Calculated properties

1. initially bare Si(100), with buckled dimers (p(2×2)), after adsorbing 6.8 HBr per nm², 1.18 nm² cell: r2SCAN+rVV10 (remark: a rebuilt layer, which a real surface needn't reach; from a provisional projection) initial-state average ICOHP of the back bonds to Si left unbroken, for surface Si that gains 1 added H neighbors -5.35 eV, final-state average ICOHP of the unbroken back bonds to Si of surface Si atoms having 1 added H neighbours -5.47 eV